Calculations on Li2PdAu (space group Fm-3m) (element: Pd) with r²SCAN, initial state alone yield a mean Pd 3d5/2 core-electron binding energy (CEBE) neglecting final-state effects of 335.03 eV and a maximum Pd 3d5/2 BE difference between sites (initial-state estimate) of 0.00 eV.